rev-vdW-DF2 predicts that the bond scission of adsorbed CH2CNHC that gives CH2CNC* and H* on ruthenium (0001) (remark: this method missed its lab check) has an activation barrier relative to the adsorbed reactant of 1.23 eV. ωB97M-V//r2SCAN+rVV10 predicts that O2 adsorbed on the amorphous InGaZnO4 surface carrying 6.9 OH per square nanometre (molecular adsorption, coverage 0.86 nm⁻²) (remark: not checked against measurements; one small patch, and a learned potential made the glass; the surface is metastable, as it has a lower form) has an adsorption energy (negative if bound) of -0.19 eV.